Formula & Space group & Case & Theory & Result \\
\hline
LaYGa2In2 & P-3m1, no. 164 & - & hybrid DFT (HSE06) & DOS within ~0.2 eV of EF 0.379 states/eV per atom \\
Sc2SnP & Cmcm, no. 63 & at the lattice parameters of Sc2GaP & mBEEF & DOS within ~0.2 eV of EF 0.359 states/eV per atom \\
TiMo5Sb2 & P-4m2, no. 115 & at the lattice parameters of TiV5Sb2 & HSEsol & DOS within ~0.2 eV of EF 0.378 states/eV per atom \\
CaCu2Sn & P4/mmm, no. 123 & - & DFT (LDA) & DOS within ~0.2 eV of EF 0.420 states/eV per atom; average electron speed at the Fermi level 7.729 10⁵ m/s \\